Computed values

formula; symmetry; theory; remark; result
MnNi6As; P4/mmm, #123; DFT-r2SCAN; -; "highest magnetic moment on any atom 3.60 μB; μ_0M_s 0.89 T; magnitude of the spin polarization at the Fermi level 25 %; E(lowest non-FM order) − E(FM) 10 meV per magnetic atom"
Cu8Ti15NbO40; P1, #1; DFT-HSE06; -; "highest magnetic moment on any atom 0.77 μB; μ_0M_s 0.05 T; E(lowest non-FM order) − E(FM) -2 meV per magnetic atom"
Y3CoO6; Cmc2_1, #36; DFT-HSE06; the magnetic order is undecided; "highest magnetic moment on any atom 2.85 μB; μ_0M_s 0.35 T; E(lowest non-FM order) − E(FM) 1 meV per magnetic atom"
Al15Ge16WO48; P312, #149; DFT-r2SCAN; the magnetic order is undecided; "highest magnetic moment on any atom 1.34 μB; μ_0M_s 0.04 T; E(lowest non-FM order) − E(FM) 0.0 meV per magnetic atom"
Fe3Ir5; Cmmm; DFT-r2SCAN; -; "highest magnetic moment on any atom 3.24 μB; μ_0M_s 0.00 T; magnitude of the spin polarization at the Fermi level 0.00 %; E(lowest non-FM order) − E(FM) -130 meV per magnetic atom"
ZnCoF6; R-3, #148; DFT-HSE06; -; "highest magnetic moment on any atom 3.51 μB; μ_0M_s 0.00 T; E(lowest non-FM order) − E(FM) -9 meV per magnetic atom"
Fe2O(BO3); P21/c; r²SCAN+U; -; "highest magnetic moment on any atom 3.95 μB; μ_0M_s 0.00 T; E(lowest non-FM order) − E(FM) -45 meV per magnetic atom"
Mn3Co4Ga; I4/mmm, #139; DFT-r2SCAN; -; "highest magnetic moment on any atom 3.12 μB; μ_0M_s 1.55 T; magnitude of the spin polarization at the Fermi level 72 %"
BaSr2RhO5; Immm, #71; DFT-r2SCAN; -; "highest magnetic moment on any atom 0.42 μB; μ_0M_s 0.00 T; E(lowest non-FM order) − E(FM) -2 meV per magnetic atom"
Ac6PuO12; R-3, #148; DFT-r2SCAN; the magnetic order is undecided; "highest magnetic moment on any atom 2.12 μB; μ_0M_s 0.07 T; E(lowest non-FM order) − E(FM) 0.0 meV per magnetic atom"
Ni6AlTe2; I4mm; DFT-r2SCAN; -; "highest magnetic moment on any atom 0.24 μB; μ_0M_s 0.00 T; magnitude of the spin polarization at the Fermi level 0.00 %"
Fe64RhSi63; Pm-3m; DFT-r2SCAN; -; "highest magnetic moment on any atom 0.69 μB; μ_0M_s 0.00 T; magnitude of the spin polarization at the Fermi level 0.00 %; E(lowest non-FM order) − E(FM) -6 meV per magnetic atom"